First-principles data

Zn2SnO4 (P4122), Na on Sn's site / DFT (r2SCAN) (remark: this charge state isn't settled) / nearest-neighbour Na–O distance, charge state -2 2.24 Å / off-center displacement of Na (charge state -2) 0.03 Å / nearest-neighbour Na–O distance, charge state -3 2.22 Å / off-center displacement of Na (charge state -3) 0.04 Å